rev-vdW-DF2 gives MoSe$_{2}$ (5L, AbA-BcB-AbA-BcB-CaC) (atomic planes listed from the bottom, A/B/C for anions and a/b/c for cations) (remark: not checked against measurements; sensitive to the choice of valence shells) an areal binding energy per interlayer interface of 22.60 meV/Å².

HSE06-D3(BJ)//r2SCAN+rVV10 with a ωB97M-V cluster correction predicts that the etch step (*Si)SiH3 + *Si-H → *Si-*Si + SiH4(g) (SiH4 leaving, with a neighbour's H; once the site has reacted with 2 H2) on Si(110), with one H on each top Si atom (1.25 nm² cell) (remark: r2SCAN+rVV10 missed its lab check on desorption; may include the relief of strain in an etched pit) has a reaction energy (products separated) of 0.39 eV and an E$_{des}$ of the gaseous product of 0.28 eV.

r2SCAN molecular dynamics predicts that one impact of a neutral 50 eV Ar atom on clean Cu(111) (incident angle 75° (0° = normal), undeflected path 1.76 Å from one Cu and 1.16 Å from a second, both in the topmost layer, sample at 0 K) (remark: not checked against measurements; one trajectory, not a mean) has a number of substrate bonds left broken of 0.00.

r2SCAN on PBEsol geometries predicts that substitutional Re on the W site at the 1/2⟨111⟩ edge dislocation in W (Im$\bar{3}$m) (1/2⟨111⟩(110) slip system, dislocation line along ⟨112⟩, one defect every 7.7 Å along the dislocation) (remark: this method missed its lab check) has a segregation energy to the dislocation, sign chosen so that positive means attraction of 0.53 eV.

PBEsol on HSE06 geometries predicts that the $\mathrm{Ca_{Al}}$-$\mathrm{Sc_{Al}}$ associate in 2H-AlN (charge +1, spin 1, about Cs symmetry, nucleus: Al with 4 N at 1.86 to 1.90 Å, 1.9 Å from the atom with the most spin, mean of 2 alike) (remark: the isotropic part lacks core polarization) has an isotropic ²⁷Al HFCC of -8.48 MHz and a ²⁷Al anisotropic hyperfine constant b (A∥ = a + 2b) of 0.23 MHz.

r2SCAN with a full core hole predicts that an O atom (neighbours Ga at 1.80 Å (which has 4 O), Zn at 1.89 Å (4 O), Zn at 1.90 Å (4 O)) in amorphous gallium zinc oxide with an atomic Ga:Zn ratio of 1:5 (defect-free, melt-quenched sample 3, broadened by 1 eV, energy scale aligned to the experimental peak of ZnO) (remark: not checked against measurements; a learned potential made the glass) has an O K-edge absorption cross section at the 1st of 2 peaks of 1.22 Mb and an O K-edge XAS peak cross-section (peak 2 of 2) of 0.44 Mb.

optB88-vdW//rev-vdW-DF2 predicts that loss of one I atom from adsorbed MoOI to the surface, forming MoO* and I*, on Si-terminated Mo$_{5}$Si$_{3}$(110) (remark: this method puts whole depositions too far uphill) has a ΔE$_{r}$ (each adsorbed species calculated separately) of 0.30 eV.

optB86b-vdW on r2SCAN geometries gives Bi migration by the vacancy mechanism in V2N (P-31m) (on V's site, paired with a vacancy of V) (remark: the same calculation in r2SCAN missed its lab check) an activation energy for diffusion with a frozen-in vacancy concentration of 0.59 eV.

r2SCAN on r2SCAN+rVV10 geometries gives P3̅m1 HfS$_{2}$ with Nb at 6.2×10²⁰ cm⁻³ on 4.17% of Hf sites (bulk layered crystal, periodic array of neutral dopants, at the undoped r2SCAN+rVV10 lattice, site symmetry 2/m, no spin-orbit coupling) (remark: not checked against measurements; another form is close in energy, and other methods may prefer it) a net magnetisation per impurity atom of 1 μB, a magnetic moment of the niobium atom of 0.61 μB and a magnetic moment on the neighbours of Nb of 0.02 μB.

r2SCAN-D4//ωB97X-D3(BJ) predicts that the gas-phase abstraction Rh(C2H4)2(acac) + Br → Rh(CH3C(O)CHC(CH2)O)(C2H4)2 + HBr (acac: acetylacetonate) (remark: the same calculation in ωB97M-V missed its lab check on transition metals' reaction enthalpies) has a reaction enthalpy ΔH$_{r}$ (298 K) of 6.4 kJ mol⁻¹.

HSE06 ΔSCF on r2SCAN+rVV10 geometries predicts that a C atom (in C12H29N3Ta; bonded to 3 H and C; one of 7 alike) of the adsorbed product of the step O-H* + Ta(NtBu)(NEt2)3 → O-Ta(NtBu)(NEt2)2* + HNEt2 on hydroxylated monoclinic HfO2(001), with 7.6 bridging OH per nm² (coverage 0.95 per nm²) (remark: its lab check passed, but had no case like this; the product may have lower forms) has a C 1s core-level binding energy (CLBE, from the surface's pre-adsorption vacuum level, aligned to one measured peak) of 289.57 eV.

GGA-PBEsol gives Co migration in bulk Rh (remark: the same calculation in r2SCAN missed its lab check) an activation energy for diffusion (including any defect formation energy) of 3.79 eV.

r2SCAN on HSE06 geometries predicts that the $\mathrm{Hf_{Al}}$-$\mathrm{V_{Al}}$ associate in alpha-Al$_{2}$O$_{3}$ (charge -1, spin 1/2, about C1 symmetry, nucleus: Al with 6 O at 1.85 to 1.94 Å, 1.89 Å from the atom with the most spin) has a quadrupole coupling constant C$_{Q}$(²⁷Al) of -3.24 MHz and an integrated spin magnetization in the atom's Voronoi volume of -0.005 electrons.

r2SCAN ΔSCF on r2SCAN+rVV10 geometries predicts that a Cl atom (in CH3AlCl2; bonded to Al, and to Ti of the surface; one of 2 alike) of reacted AlMeCl2 (inserted into a surface bond) on bare TiSi$_{2}$ (001) substrate (C54 phase) (areal coverage of 0.64 per square nanometer) (remark: not checked against measurements; the thin slab distorts; the surface is metastable, as it has a lower form; other products may be lower) has a core-level Cl 2p3/2 binding-energy shift (relative to Cl bonded to Al in gaseous AlMeCl2, after adding the adsorbate-free surface's work function) of -2.94 eV, an initial-state part of the Cl 2p3/2 shift (relative to Cl bonded to Al in gaseous AlMeCl2, after adding the adsorbate-free surface's work function) of -0.17 eV and a final-state (screening) part of the Cl 2p3/2 shift (relative to Cl bonded to Al in gaseous AlMeCl2, after adding the adsorbate-free surface's work function) of -2.77 eV.

HSE predicts that H interstitial near the amorphous Al$_{2}$O$_{3}$/amorphous SiO$_{2}$ interface (1.5 Å from interface 1 in a-Al$_{2}$O$_{3}$, bonded to 1 O for q = +1 and to 2 Al for q = -1) (remark: one site in one model; a metastable level; the H stays a proton, with its electrons on the stack's own atoms; its depth differs with its charge; this method missed its lab check) has an ε(0/-1) − E$_{VBM}$, a-SiO$_{2}$ of 2.76 eV and a separation between the amorphous SiO$_{2}$ conduction-band edge and the 0/-1 trap level, E$_{C}$ − E$_{t}$ of 4.71 eV.

r2SCAN+rVV10 predicts that one He atom in a-LaAlO$_{3}$ (at one cell's bottleneck, in a ring of 2 Al, 2 La and 4 O atoms, centred 1.83 Å from the nearest atom of the undisturbed glass, closest contact He to O 2.09 Å, at the transition state) (remark: a learned potential made the glass; the top is approximate, as no saddle converged) has a highest harmonic eigenfrequency of the guest with the glass immobilised of 720 cm^-1 and a harmonic vibrational frequency of the guest's 2nd highest mode with the glass atoms frozen of 460 cm^-1.

r²SCAN predicts that a Zn atom (bonded to 4 O; 2.70 Å from the defect) at an O vacancy holding two H (charge 0; as two H on metals; the missing O was bonded to 3 In and 1 Zn; nearest metals In at 2.0 Å, In at 2.1 Å, Zn at 2.5 Å, In at 2.6 Å and Zn at 3.2 Å) in non-crystalline In–Ga–Zn oxide with [In]:[Ga]:[Zn] = 2:1:3 (remark: such values missed their lab check; a learned potential made the glass; the sign means little, as η is near 1) has a C_Q(⁶⁷Zn) of 21.3 MHz and an asymmetry parameter η of the electric field gradient tensor of 0.95.

ωB97M-V/C-PCM//B3LYP-D4 gives the bond-cleaving attack of HF, accompanied by H$_{3}$PO$_{4}$, on the Si–N bond of the Si3N4 cluster model Si(NH$_{2}$)$_{2}$(OH)-NHSiH$_{3}$ in water (with 3 extra waters treated explicitly, 1 mol L⁻¹ preassembled etchant, via an associative path other than the lowest path identified) (remark: this method missed its lab check; ωB97M-V's Si-N barriers are far below those from measured etch rates) an activation free energy at 25 °C (largest rise from the reactants or any earlier minimum) of 79.7 kJ mol⁻¹.

r2SCAN+rVV10 predicts that the band of the symmetric Si-Cl stretch of Cl bonded to Si (mixed with the skeletal bend at Si bonded to Cl, two O and Si; one mode per cell) at the reacting site after the step O-H* + O-Si(SiCl3)Cl2* → (O)2Si(SiCl3)Cl* + HCl (earlier: Si2Cl6 binds at O-H and loses Cl as HCl; SiCl3 = trichlorosilyl) on amorphous InGaZnO$_{4}$ with a surface OH density of 6.9 nm⁻² (A$_{cell}$ = 1.2 nm²) (remark: such values missed their lab check in r2SCAN+rVV10; one small patch, and a learned potential made the glass; the product may have lower forms; less sure, as it couples to atoms that were held) has a ν̃_harm of 426 cm^-1 and an ω$_{harm}$ (D in place of H) of 434 cm^-1.

HSE gives H_i near the Al$_{2}$O$_{3}$/In$_{0.5}$Ga$_{0.5}$As(110) interface (0.2 Å into the amorphous Al2O3 from interface 2, the lower (110) face of In0.5Ga0.5As against Al2O3, bonded to 1 As at charge +1, bonded to 1 Al + 1 Ga at charge -1) (remark: one site in one model; one charge is only metastable; includes a wider rearrangement of the stack; this method missed its lab check) a thermodynamic charge transition level ε(+1/-1) referenced to the In$_{0.5}$Ga$_{0.5}$As valence band maximum of 0.58 eV, an E$_{CBM}$(In$_{0.5}$Ga$_{0.5}$As) − ε(+1/-1) of -0.06 eV, an ε(+1/-1) − E$_{VBM}$, a-Al$_{2}$O$_{3}$ of 3.87 eV and a separation between the amorphous Al$_{2}$O$_{3}$ conduction-band edge and the +1/-1 trap level, E$_{C}$ − E$_{t}$ of 1.57 eV.

ωB97M-V//ωB97X-D3(BJ) gives the gas-phase dissociation YEt2(NH2)⁻ (rearranged) → YEt2⁻ (rearranged) + NH2 (remark: not checked against measurements) a ΔE of dissociation at 0 K of 3.83 eV.

HSE06-D3(BJ)//r2SCAN+rVV10 predicts that the reaction SbH3(g) → SbH2* + H* (dissociative adsorption; SbH2 goes to the Ga atom and H to the Sb atom) at two bonded surface atoms (bare Ga and bare Sb) on clean GaSb(110) (1.58 nm² cell) (remark: not checked against measurements) has a ΔE$_{ads}$ before reaction (negative if bound) of -0.88 eV and a reaction energy with the separated reactants as the zero of energy, to the product of -0.62 eV.

transition-state theory with Eckart tunneling on CCSD(T)//ωB97X-D3(BJ) gives the gas-phase ligand-exchange reaction SiF$_{4}$ + BCl$_{3}$ → SiClF$_{3}$ + BCl$_{2}$F (remark: not checked against measurements) a log10 k$_{HPL}$ at 100 °C (k in cm³/molecule/s) of -32.2, a log10 k$_{HPL}$ at 200 °C (k in cm³/molecule/s) of -28.3, a log10 k$_{HPL}$ at 300 °C (k in cm³/molecule/s) of -25.8 and a log10 k$_{HPL}$ at 400 °C (k in cm³/molecule/s) of -24.0.

r2SCAN with HSE06 band edges predicts that Ta on Hf's site in HfZrO4 (P21) (an ordered alloy) (remark: a further charge may be stable; the carriers may be the host's own; a charge may not be stable; this method missed its lab check) has a lowest stable defect charge state of -5 e.

HSE06 on r2SCAN geometries predicts that an O atom (bonded to 1 In and 2 Ga; 2.96 Å from the defect) at an O vacancy with one H 2.5 Å away (charge -1; as H on metal; the missing O was bonded to 3 In; the metals nearest to the vacant site are In at 1.6 Å, In at 1.9 Å, In at 2.2 Å, Ga at 3.2 Å and In at 3.5 Å) in amorphous indium gallium oxide with an atomic In:Ga ratio of 1:1 (remark: such values missed their lab check; a learned potential made the glass; metals trap two of the electrons, and in HSE06 such forms are almost never as stable as charge +1) has a ¹⁷O NMR quadrupolar coupling parameter C_Q of 5.22 MHz.

rev-vdW-DF2 predicts that the band of the torsion of OH bonded to Si (one mode per cell) at the reacting site before the step Hf-O-H* + GaMe3 → Hf-O-GaMe2* + CH4 (earlier: HfCl4 binds at O-H and loses Cl as HCl, then H2O replaces the grafted group's Cl with OH, releasing HCl (three times)) on α-cristobalite SiO2(101) with 4.9 single silanols per nm² (1.6 nm² cell) (remark: not checked against measurements) has a per-cell infrared absorption intensity for light polarized normal to the surface of 25 km/mol.

r²SCAN predicts that an O atom (bonded to 2 In and 1 Ga; 2.94 Å from the defect) at an O vacancy with one H 2.7 Å away (charge -1; as H on metal; the missing O was bonded to 3 In; the metals nearest to the vacant site are Ga at 1.6 Å, In at 2.1 Å, In at 2.1 Å, In at 2.2 Å and In at 3.9 Å) in amorphous In-Ga-Zn oxide (In:Ga:Zn = 10:1:1) (remark: such values missed their lab check; a learned potential made the glass; it may ionize in a larger cell; metals trap two of the electrons, and in HSE06 such forms are almost never as stable as charge +1) has a ¹⁷O NMR quadrupolar coupling parameter C_Q of 4.06 MHz and an asymmetry parameter η of the electric field gradient tensor of 0.33.

RPBE//rev-vdW-DF2 gives (CH$_{3}$)$_{3}$CNH$_{2}$ adsorbed on Mo(110) with a precoverage of 10.7 CO nm⁻² (lateral cell area: 1.12 nm²) (remark: the same calculation in rev-vdW-DF2 missed its lab check on clean surfaces) an adsorption energy (negative values indicate binding) of 0.04 eV.

r2SCAN+rVV10 gives the band of the skeletal bend at CH bonded to two C and Ir (mixed with the antisymmetric Ir-C stretch of CH bonded to two C and Ir; the 3rd highest in wavenumber of 4 such; one mode per cell) at the reacting site after the step RuCp2 → Ru(C5H5)* + C5H5* on clean Ir(111) (A$_{cell}$ = 1.0 nm²) (remark: such values missed their lab check in r2SCAN+rVV10; the product may have lower forms) a ν̃_harm of 605 cm^-1 and an ω$_{harm}$ (D in place of H) of 532 cm^-1.

HSE06//r2SCAN+rVV10 gives a Na adatom on bare InAs(110) (remark: the same calculation in r2SCAN+rVV10 missed its lab check on barriers) a minimum activation energy for surface diffusion by hopping of 0.355 eV and an E$_{d}$ (hopping, second easiest direction) of 0.576 eV.

rev-vdW-DF2 + harmonic transition-state theory gives near-surface S out-diffusion in Ru(10$\bar{1}$1) (1.5 S atoms/nm², from the most stable site 2.15–4.3 Å below the surface to the most stable surface site) (remark: not checked against measurements; a host atom moved far off its site; the saddle leads to a state with a displaced host atom) a log10 k (k in s⁻¹) at 200 °C of 8.7, a log10 k (k in s⁻¹) at 300 °C of 9.5 and a log10 k (k in s⁻¹) at 400 °C of 10.0.

HSE predicts that the $\mathrm{Mg_{Si}}$-$\mathrm{Ti_{Si}}$ associate in 4H-SiC (P6$_{3}$mc) (lowest formation energy configuration for each q) (remark: not checked against measurements) has a formation enthalpy change ΔH$_{f}$ of the defect (q = -2, E$_{F}$ = E$_{VBM}$) at -1.5% hydrostatic volumetric strain of 292 meV, a formation enthalpy change ΔH$_{f}$ of the defect (q = -2, E$_{F}$ = E$_{VBM}$) at +1.5% hydrostatic volumetric strain of -288 meV, a ΔE$_{form}$ (-2% biaxial strain, (001) plane, q = -2, E$_{F}$ at VBM) of 540 meV, a ΔE$_{form}$ (+2% biaxial strain, (001) plane, q = -2, E$_{F}$ at VBM) of -939 meV, an E$_{form}$(ε = -1%) − E$_{form}$(ε = 0), uniaxial σ ∥ [100], q = -2, E$_{F}$ = E$_{V}$, lowest-energy orientation of -28 meV and an E$_{form}$(ε = +1%) − E$_{form}$(ε = 0), uniaxial σ ∥ [100], q = -2, E$_{F}$ = E$_{V}$, lowest-energy orientation of -241 meV.